CdGeO5Sn in #15 | HSE | calculated band gap: 3.42 eV
Be4SeTe4Zn in #44 | GGA-PBEsol | calculated band gap: 1.56 eV
Ag2Te2Se in C2/m | HSE | calculated band gap: 0.00 eV
Ag2F6Mn in #12 | SOGGA11-X | calculated band gap: 4.62 eV